DFT results

Within DFT-PBE, ZrP$_{2}$ (Pnma) (+3% uniaxial deformation along [010], cell otherwise fixed) is found to have a mean nearest-neighbour (NN) spacing of 2.624 angstrom, a minimum distance from Zr to its nearest neighbors of 2.725 angstrom and a longest Zr bond length in the first coordination shell of 2.829 angstrom.
Within DFT-PBE, ordered W$_{0.5}$Mo$_{0.5}$Si$_{2}$ (P2) (under biaxial strain of -0.8% in the (010) plane) is found to have a calculated E$_{gap}$ of 0.00 eV.
Within DFT-PBEsol, TiVO$_{4}$ (Pc) (-0.75% [010] uniaxial strain) is found to have a density of electronic states g(E) within roughly 0.4 eV on either side of the Fermi level of 0.378 states/eV per atom, a spin polarization P close to the Fermi level of 82.62 %, a highest spin moment of any atom of 0.713 μ_B, an E(ε) − E(0) of 0.235 meV/atom and an axial stress under uniaxial loading (tensile positive) of -1.017 GPa.
Within DFT-PBE, cubic perovskite BaTiO$_{3}$ (under biaxial strain of -1% in the (111) plane) is found to have a calculated minimum direct energy gap of 1.865 eV. In the lab, unstrained BaTiO3 (Pm-3m) shows a band gap of 3.41 eV (thermal gap from high-temperature equilibrium conductivity (above 600 C), conductivity minimum vs PO2).
IrNiSi$_{4}$ (R$\bar{3}$m) (at 2 gigapascals) was studied in DFT-PBEsol, where its density of electronic states g(E) within roughly 0.2 eV on either side of the Fermi level equals 0.215 states/eV per atom.
Within DFT-r2SCAN, rocksalt HfN (Fm$\bar{3}$m) is found to have a lattice parameter a of 4.511 angstrom, a ρ of 13.93 g/cm3, a mean nearest-neighbour (NN) spacing of 2.256 angstrom, a minimum distance from Hf to its nearest neighbors of 2.256 angstrom and a longest Hf bond length in the first coordination shell of 2.256 angstrom. In experiments on it, a = 4.54 Å (rock-salt) and the density is 14 g/cm³ (theoretical density).
ordered W$_{0.25}$Mo$_{0.75}$Te$_{2}$ (Imm2) (under biaxial strain of -1% in the (010) plane) was studied in r²SCAN+rVV10 (remark: doubtful), where its electron band mass equals 0.45 mₑ.
WTa$_{3}$O$_{8}$ (Pmmm) (with the lattice vectors of WV$_{3}$O$_{8}$) was studied in LAK, where its density of electronic states g(E) within roughly 0.4 eV on either side of the Fermi level equals 0.443 states/eV per atom.
GaInAsBi (R3m) was studied in PW91 (remark: without LO-TO splitting), where its highest-frequency Γ mode without LO–TO splitting equals 220 1/cm.
ordered W$_{0.5}$Mo$_{0.5}$N (P6$_{3}$/mmc) was studied in DFT-r2SCAN, where its density of electronic states g(E) within roughly 0.2 eV on either side of the Fermi level equals 0.332 states/eV per atom.
CdZn3Te4 (Amm2) (+2.4% uniaxial strain along [001], other dimensions held) was studied in PET-MAD-S 1.6 (machine-learned potential), where its E(ε) − E(0) equals 3.387 meV/atom and its axial stress under uniaxial loading (tensile positive) equals 1.466 GPa.
Within WC, Hf$_{2}$ZrTiSi$_{4}$ (Pm) is found to have a density of electronic states g(E) within roughly 0.2 eV on either side of the Fermi level of 0.265 states/eV per atom.